| Formula | Symmetry | Method | Result |
|---|---|---|---|
| HgMg2Te3 | Cc | r²SCAN+rVV10 | stiffness coefficient c44 11.3 GPa; stiffness coefficient c55 11.4 GPa; stiffness coefficient c66 15.0 GPa; stiffness coefficient c15 5.0 GPa; stiffness coefficient c25 -5.3 GPa; stiffness coefficient c35 -0.2 GPa |
| Zr5Mg4 | I4/mmm | r2SCAN meta-GGA | stiffness coefficient c11 142 GPa; stiffness coefficient c12 10.6 GPa; stiffness coefficient c13 48.2 GPa; stiffness coefficient c33 92.9 GPa; stiffness coefficient c44 51.0 GPa; stiffness coefficient c66 13.4 GPa |
| C17H11NO | P-1 | r²SCAN+rVV10 | stiffness coefficient c44 9.1 GPa; stiffness coefficient c55 3.3 GPa; stiffness coefficient c66 7.4 GPa; stiffness coefficient c14 -1.9 GPa; stiffness coefficient c15 0.4 GPa; stiffness coefficient c16 -0.1 GPa |
| Cr2ThSi2 | I4/mmm | r2SCAN meta-GGA | stiffness coefficient c11 206 GPa; stiffness coefficient c12 73.7 GPa; stiffness coefficient c13 71.6 GPa; stiffness coefficient c33 200 GPa; stiffness coefficient c44 90.1 GPa; stiffness coefficient c66 82.7 GPa |
| IrRhFeNb | I-4m2 | r2SCAN meta-GGA | stiffness coefficient c11 324 GPa; stiffness coefficient c12 183 GPa; stiffness coefficient c13 205 GPa; stiffness coefficient c33 379 GPa; stiffness coefficient c44 130 GPa; stiffness coefficient c66 145 GPa |
| Ho2Au2Sn | P42/mnm | r2SCAN meta-GGA | stiffness coefficient c11 137 GPa; stiffness coefficient c12 82.5 GPa; stiffness coefficient c13 65.8 GPa; stiffness coefficient c33 116 GPa; stiffness coefficient c44 49.4 GPa; stiffness coefficient c66 45.8 GPa |
| BaMn(PO4)2 | C2/m | r²SCAN+U | stiffness coefficient c11 120 GPa; stiffness coefficient c12 57.8 GPa; stiffness coefficient c13 24.9 GPa; stiffness coefficient c22 244 GPa; stiffness coefficient c23 60.2 GPa; stiffness coefficient c33 134 GPa |
| GaOF | Pmmn | r²SCAN+rVV10 | stiffness coefficient c44 29.3 GPa; stiffness coefficient c55 38.2 GPa; stiffness coefficient c66 114 GPa |